Formula & Symmetry & Case & Functional & E_vac − E_CBM [eV] \\
\hline
BaCu3O4 & Cmmm & (001) surface, ending in half a plane of Ba over Cu3O4, from the bulk band edges & r2SCAN & 1.5 \\